Calculated properties

ZrTi3O8 [P2/m], -2% biaxial strain in the (010) plane / DFT (PBEsol) / minimum optical phonon frequency ω$_{min}$ at the Γ point (imaginary modes negative): -108.9 1/cm / ⟨ε$_{∞}$⟩: 7.215 / isotropically averaged refractive index n(λ → ∞): 2.686
ScPb$_{2}$NbO$_{6}$ [Amm2, no. 38] / DFT (PBEsol) (remark: doubtful) / electron effective mass m*: 1.02 m₀
rhodochrosite (MnCO3) [R-3c], +1.5% shear strain between [0001] and [11-20] / DFT (PBE) (remark: not the ground state) / largest atomic spin magnetic moment: 4.230 Bohr magnetons / E$_{strained}$ − E$_{unstrained}$: 0.263 meV atom⁻¹ / tangential stress: 0.534 GPa; vs expt.: unstrained MnCO3 (calcite, R-3c): ordered moment 5 μB (for Mn)
GeSi$_{4}$C$_{5}$ [P3m1, no. 156] / r2SCAN meta-GGA (remark: doubtful: it includes the strain energy of another functional's geometry) / E$_{form}$: -0.21 eV per atom